Calculated properties

Within vdW-DF3-opt1, LiMgN (No. 131) is found to have a cell volume per atom of 11.5 Å³ per atom.